Computed values

| crystal | case | method | remark | result |
|---|---|---|---|---|
| a-InGaZnO (In:Ga:Zn = 2:3:1) | Ga atom (with a share of the trapped electrons; neighbours O at 1.89, 1.91 and 2.04 Å; nearest metal Zn at 2.62 Å; 1.51 Å from the defect) at an O vacancy (charge 0; the missing O was bonded to 2 Ga and 1 Zn; nearest metals Ga at 1.5 Å, Zn at 1.8 Å, In at 2.5 Å, Ga at 3.0 Å and Zn at 3.2 Å) | HSE06 on r2SCAN geometries | such values missed their lab check; a learned potential made the glass; the sign means little, as η is near 1 | quadrupole coupling C_Q of ⁷¹Ga -26.0 MHz; field-gradient asymmetry η 0.92 |
| a-Ga2O3 | Ga atom (bonded to 4 O; 3.36 Å from the defect) at interstitial H (charge -1; as a hydroxyl; nearest metals Ga at 2.5 Å, Ga at 2.5 Å, Ga at 2.7 Å, Ga at 2.9 Å and Ga at 3.1 Å) | HSE06 on r2SCAN geometries | such values missed their lab check; a learned potential made the glass; metals trap two of the electrons | quadrupole coupling C_Q of ⁷¹Ga 19.2 MHz |
| amorphous Ga-Zn mixed oxide with a molar Ga-to-Zn ratio of 1:1 | Ga atom (bonded to 4 O; 3.29 Å from the defect) at interstitial H (charge -1; as H on metal; nearest metals Zn at 1.6 Å, Zn at 2.2 Å, Zn at 2.4 Å, Zn at 2.8 Å and Ga at 2.8 Å) | HSE06 on r2SCAN geometries | such values missed their lab check; a learned potential made the glass; usually not the lowest form at this charge; includes a lasting rearrangement of the glass | quadrupole coupling C_Q of ⁷¹Ga -17.8 MHz |
| amorphous Ga-Zn mixed oxide with a molar Ga-to-Zn ratio of 2:1 | Ga atom (bonded to 4 O at 1.85 to 1.93 Å), defect-free, quenched sample 4 | LAK on r2SCAN geometries | such values missed their lab check; a learned potential made the glass | quadrupole coupling C_Q of ⁷¹Ga 13.5 MHz |
| amorphous In-Ga oxide (In:Ga = 1:5) | Ga atom (bonded to 5 O; to 4 O without the defect; 3.87 Å from the defect) at an O vacancy (charge 0; the missing O was bonded to 3 Ga; nearest metals Ga at 1.9 Å, Ga at 2.2 Å, Ga at 2.4 Å, Ga at 2.6 Å and Ga at 3.9 Å) | r²SCAN | such values missed their lab check; a learned potential made the glass | quadrupole coupling C_Q of ⁷¹Ga 14.3 MHz; field-gradient asymmetry η 0.58 |
| a-InGaZnO (In:Ga:Zn = 1:3:2) | Ga atom (bonded to 4 O; 3.52 Å from the defect) at an O vacancy with one H 3.6 Å away (charge -1; as H on metal; the missing O was bonded to 1 Ga and 3 Zn; the metals nearest to the vacant site are Zn at 1.2 Å, Ga at 1.6 Å, Zn at 2.4 Å, Ga at 3.0 Å and Ga at 3.5 Å) | HSE06 on r2SCAN geometries | such values missed their lab check; a learned potential made the glass; metals trap two of the electrons, and in HSE06 such forms are almost never as stable as charge +1 | quadrupole coupling C_Q of ⁷¹Ga 21.2 MHz |
| amorphous Ga-Zn mixed oxide with a molar Ga-to-Zn ratio of 1:2 | Ga atom (bonded to 5 O; 3.55 Å from the defect) at an O vacancy (charge 0; the missing O was bonded to 4 Zn; nearest metals Zn at 1.5 Å, Zn at 1.6 Å, Zn at 1.9 Å, Zn at 2.2 Å and Zn at 3.1 Å) | r²SCAN | such values missed their lab check; a learned potential made the glass | quadrupole coupling C_Q of ⁷¹Ga 22.0 MHz; field-gradient asymmetry η 0.60 |
| amorphous Ga-Zn mixed oxide with a molar Ga-to-Zn ratio of 5:1 | Ga atom (bonded to 4 O; 3.36 Å from the defect) at interstitial H (charge +1; as a hydroxyl; nearest metals Ga at 2.4 Å, Ga at 2.4 Å, Ga at 2.5 Å, Ga at 2.9 Å and Zn at 3.1 Å) | HSE06 on r2SCAN geometries | such values missed their lab check; a learned potential made the glass | quadrupole coupling C_Q of ⁷¹Ga 27.4 MHz |
| a-InGaZnO (In:Ga:Zn = 4:1:1) | Ga atom (bonded to 5 O; 3.62 Å from the defect) at an O vacancy holding one H (charge +1; as H on metal; the missing O was bonded to 3 In; nearest metals In at 2.1 Å, In at 2.3 Å, In at 2.5 Å, In at 3.1 Å and In at 3.2 Å) | r²SCAN | such values missed their lab check; a learned potential made the glass | quadrupole coupling C_Q of ⁷¹Ga -15.1 MHz; field-gradient asymmetry η 0.82 |
| a-InGaZnO (In:Ga:Zn = 5:1:3) | Ga atom (bonded to 5 O at 1.81 to 2.20 Å), defect-free, quenched sample 6 | LAK on r2SCAN geometries | such values missed their lab check; a learned potential made the glass; the sign means little, as η is near 1 | quadrupole coupling C_Q of ⁷¹Ga -22.9 MHz |
| amorphous In-Ga mixed oxide with a molar In-to-Ga ratio of 2:1 | Ga atom (bonded to 5 O at 1.90 to 2.00 Å), defect-free, quenched sample 7 | r2SCAN with semicore states | such values missed their lab check; a learned potential made the glass | quadrupole coupling C_Q of ⁷¹Ga 11.1 MHz |
| a-InGaZnO (In:Ga:Zn = 1:4:1) | Ga atom (neighbours O at 1.92, 2.00, 2.02 and 2.04 Å; H at 1.60 Å; nearest metal Ga at 2.91 Å; 1.6 Å from the defect) at an O vacancy holding one H (charge +1; as H on metal; the missing O was bonded to 1 In and 2 Ga; nearest metals Ga at 2.1 Å, In at 2.5 Å, Ga at 2.6 Å, Ga at 3.2 Å and Ga at 3.4 Å) | LAK on r2SCAN geometries | such values missed their lab check; a learned potential made the glass; the sign means little, as η is near 1 | quadrupole coupling C_Q of ⁷¹Ga -11.0 MHz; field-gradient asymmetry η 0.90 |
| amorphous In-Ga oxide (In:Ga = 1:2) | Ga atom (bonded to 4 O; to 5 O without the defect; 2.11 Å from the defect) at an O vacancy (charge 0; the missing O was bonded to 3 Ga; nearest metals Ga at 1.6 Å, Ga at 2.0 Å, Ga at 2.1 Å, In at 3.3 Å and Ga at 3.4 Å) | r²SCAN | such values missed their lab check; a learned potential made the glass; includes a lasting rearrangement of the glass | quadrupole coupling C_Q of ⁷¹Ga -23.3 MHz; field-gradient asymmetry η 0.39 |
| amorphous In-Ga mixed oxide with a molar In-to-Ga ratio of 3:1 | Ga atom (bonded to 4 O; 2.90 Å from the defect) at interstitial H (charge -1; as H on metal; nearest metals Ga at 1.6 Å, Ga at 2.9 Å, In at 2.9 Å, In at 3.0 Å and Ga at 3.2 Å) | HSE06 on r2SCAN geometries | such values missed their lab check; a learned potential made the glass; usually not the lowest form at this charge | quadrupole coupling C_Q of ⁷¹Ga 16.1 MHz |
| a-InGaZnO (In:Ga:Zn = 1:3:6) | Ga atom (bonded to 4 O; 3.72 Å from the defect) at an O vacancy with one H 2.9 Å away (charge -1; as H on metal; the missing O was bonded to 1 Ga and 3 Zn; the metals nearest to the vacant site are Zn at 1.7 Å, Ga at 1.7 Å, Zn at 1.7 Å, Zn at 2.6 Å and Zn at 2.9 Å) | LAK on r2SCAN geometries | such values missed their lab check; a learned potential made the glass; metals trap two of the electrons, and in HSE06 such forms are almost never as stable as charge +1 | quadrupole coupling C_Q of ⁷¹Ga 16.4 MHz |
| amorphous In-Ga oxide (In:Ga = 1:1) | Ga atom (neighbours O at 1.83, 1.83 and 1.86 Å; H at 1.56 Å; nearest metal Ga at 3.13 Å; 1.56 Å from the defect) at an O vacancy holding one H (charge +1; as H on metal; the missing O was bonded to 2 In and 2 Ga; nearest metals Ga at 1.6 Å, In at 2.2 Å, In at 2.3 Å, Ga at 2.6 Å and Ga at 3.6 Å) | r²SCAN | such values missed their lab check; a learned potential made the glass | quadrupole coupling C_Q of ⁷¹Ga -12.4 MHz; field-gradient asymmetry η 0.57 |
| amorphous Ga-Zn mixed oxide with a molar Ga-to-Zn ratio of 1:5 | Ga atom (bonded to 4 O at 1.82 to 1.89 Å) (the lower in coupling of 2 such), defect-free, quenched sample 5 | r2SCAN with semicore states | such values missed their lab check; a learned potential made the glass | quadrupole coupling C_Q of ⁷¹Ga -14.0 MHz |
| amorphous In-Ga-Zn oxide (In:Ga:Zn = 3:1:1) | Ga atom (bonded to 5 O; 3.81 Å from the defect) at an O vacancy with one H 2.2 Å away (charge -1; as H on metal; the missing O was bonded to 4 In; the metals nearest to the vacant site are In at 1.8 Å, In at 2.0 Å, In at 2.4 Å, In at 2.6 Å and In at 3.7 Å) | HSE06 on r2SCAN geometries | such values missed their lab check; a learned potential made the glass; it may ionize in a larger cell; metals trap two of the electrons, and in HSE06 such forms are almost never as stable as charge +1 | quadrupole coupling C_Q of ⁷¹Ga -16.8 MHz |
| amorphous In-Ga-Zn oxide (In:Ga:Zn = 1:1:4) | Ga atom (bonded to 4 O at 1.84 to 1.92 Å), defect-free, quenched sample 5 | r2SCAN with semicore states | such values missed their lab check; a learned potential made the glass | quadrupole coupling C_Q of ⁷¹Ga -16.3 MHz |
| a-InGaZnO (In:Ga:Zn = 1:2:1) | Ga atom (bonded to 4 O at 1.81 to 1.88 Å) (the highest in coupling of 3 such), defect-free, quenched sample 6 | LAK on r2SCAN geometries | such values missed their lab check; a learned potential made the glass | quadrupole coupling C_Q of ⁷¹Ga 20.8 MHz |